First-principles data

r2SCAN + SOC predicts that AlCoFe14 in Cmmm has a magnetic anisotropy energy density of 0.44 MJ/m³, a magnetocrystalline energy of 0.034 meV per magnetic atom, an anisotropy field of 0.46 T, a magnetic hardness parameter κ of 0.31 and a theoretical maximum energy product of 703 kJ/m³.

r2SCAN + SOC predicts that C12H12Br6N6Re in P-1 has a magnetic anisotropy energy density of 0.21 MJ/m³ and a magnetocrystalline energy of 0.63 meV per magnetic atom.

r2SCAN + SOC gives C20H20MnN2O8 in P-1 a magnetic anisotropy energy density of 0.0077 MJ/m³ and a magnetocrystalline energy of 0.022 meV per magnetic atom.

r2SCAN + SOC predicts that Pd15Fe4Te in P4/mmm has a magnetic anisotropy energy density of -0.47 MJ/m³ and a magnetocrystalline energy of -0.22 meV per magnetic atom.

r2SCAN + SOC gives Ga2CuPd4Fe in P4/mmm a magnetic anisotropy energy density of -0.032 MJ/m³ and a magnetocrystalline energy of -0.022 meV per magnetic atom.

r2SCAN + SOC predicts that C12H24MnN10O8 in P-1 has a magnetic anisotropy energy density of 0.0025 MJ/m³ and a magnetocrystalline energy of 0.0079 meV per magnetic atom.

r2SCAN + SOC gives GaZn2Co2 in P4/mbm a magnetic anisotropy energy density of -0.069 MJ/m³ and a magnetocrystalline energy of -0.014 meV per magnetic atom.

r2SCAN + SOC predicts that VGaIn2O6 in R3 has a magnetic anisotropy energy density of -0.15 MJ/m³ and a magnetocrystalline energy of -0.10 meV per magnetic atom.

r2SCAN + SOC gives Pt6MnGe in P4/mmm a magnetic anisotropy energy density of 0.22 MJ/m³ and a magnetocrystalline energy of 0.17 meV per magnetic atom.

r2SCAN + SOC predicts that Ir2Rh5Fe in I4/mmm has a magnetic anisotropy energy density of 0.44 MJ/m³ and a magnetocrystalline energy of 0.30 meV per magnetic atom.

r2SCAN + SOC gives CrNi2Pd in P4/mmm a magnetic anisotropy energy density of 0.084 MJ/m³ and a magnetocrystalline energy of 0.026 meV per magnetic atom.

r2SCAN + SOC predicts that GaFeZr in Imma has a magnetic anisotropy energy density of 0.085 MJ/m³, a magnetocrystalline energy of 0.025 meV per magnetic atom, an anisotropy field of 0.61 T, a magnetic hardness parameter κ of 0.93 and a theoretical maximum energy product of 25 kJ/m³.

r2SCAN + SOC predicts that Co15Fe2Y2 in R-3m has a magnetic anisotropy energy density of 0.85 MJ/m³, a magnetocrystalline energy of 0.075 meV per magnetic atom, an anisotropy field of 1.5 T, a magnetic hardness parameter κ of 0.70 and a theoretical maximum energy product of 430 kJ/m³.

r2SCAN + SOC gives RhCoHf2 in P4/mmm a magnetic anisotropy energy density of -0.62 MJ/m³ and a magnetocrystalline energy of -0.26 meV per magnetic atom.

r2SCAN + SOC predicts that CrMn4Al3 in P4/mmm has a magnetic anisotropy energy density of 0.34 MJ/m³ and a magnetocrystalline energy of 0.047 meV per magnetic atom.

r2SCAN + SOC gives Co2Zn in I4/mmm a magnetic anisotropy energy density of 0.16 MJ/m³, a magnetocrystalline energy of 0.017 meV per magnetic atom, an anisotropy field of 0.37 T, a magnetic hardness parameter κ of 0.41 and a theoretical maximum energy product of 213 kJ/m³.

r2SCAN + SOC predicts that PtIr2Mn in P4/mmm has a magnetic anisotropy energy density of 4.37 MJ/m³ and a magnetocrystalline energy of 1.6 meV per magnetic atom.

r2SCAN + SOC predicts that CrSrN3 in P2_1/m has a magnetic anisotropy energy density of 0.041 MJ/m³ and a magnetocrystalline energy of 0.018 meV per magnetic atom.

r2SCAN + SOC gives ZnCu2CoSc4 in R-3m a magnetic anisotropy energy density of 0.0041 MJ/m³ and a magnetocrystalline energy of 0.0035 meV per magnetic atom.

r2SCAN + SOC predicts that NaCoF6 in R-3m has a magnetic anisotropy energy density of -2.10 MJ/m³ and a magnetocrystalline energy of -1.3 meV per magnetic atom.

r2SCAN + SOC gives Fe2CaSi2 in I4/mmm a magnetic anisotropy energy density of 0.29 MJ/m³ and a magnetocrystalline energy of 0.071 meV per magnetic atom.

r2SCAN + SOC predicts that Pt4Ni3Nb in I4/mmm has a magnetic anisotropy energy density of 0.73 MJ/m³ and a magnetocrystalline energy of 0.25 meV per magnetic atom.

r2SCAN + SOC predicts that Ga2Ir2FeTi2Mg in P-4m2 has a magnetic anisotropy energy density of 0.50 MJ/m³ and a magnetocrystalline energy of 0.36 meV per magnetic atom.

r2SCAN + SOC gives FeCr2C2 in Cmcm a magnetic anisotropy energy density of 0.0014 MJ/m³ and a magnetocrystalline energy of 0.0001 meV per magnetic atom.

r2SCAN + SOC gives CoY8 in P-62m a magnetic anisotropy energy density of 0.052 MJ/m³ and a magnetocrystalline energy of 0.088 meV per magnetic atom.

r2SCAN + SOC predicts that RhNi5Fe6 in Cmmm has a magnetic anisotropy energy density of 0.065 MJ/m³ and a magnetocrystalline energy of 0.0051 meV per magnetic atom.

r2SCAN + SOC gives FeV3S6 in R-3 a magnetic anisotropy energy density of -0.32 MJ/m³ and a magnetocrystalline energy of -0.087 meV per magnetic atom.

r2SCAN + SOC predicts that TiCr2Se4 in C2/m has a magnetic anisotropy energy density of 0.15 MJ/m³, a magnetocrystalline energy of 0.045 meV per magnetic atom, an anisotropy field of 0.59 T, a magnetic hardness parameter κ of 0.67 and a theoretical maximum energy product of 85 kJ/m³.

r2SCAN + SOC predicts that B2 RhMn has a magnetic anisotropy energy density of 0.60 MJ/m³ and a magnetocrystalline energy of 0.11 meV per magnetic atom.

r2SCAN + SOC predicts that Nb4VSn2 in R-3m has a magnetic anisotropy energy density of -0.41 MJ/m³ and a magnetocrystalline energy of -0.33 meV per magnetic atom.

r2SCAN + SOC predicts that Ti2MnTe6 in C2/m has a magnetic anisotropy energy density of 0.41 MJ/m³ and a magnetocrystalline energy of 0.63 meV per magnetic atom.

r2SCAN + SOC predicts that WCrRuPt in Pmmm has a magnetic anisotropy energy density of 0.29 MJ/m³ and a magnetocrystalline energy of 0.10 meV per magnetic atom.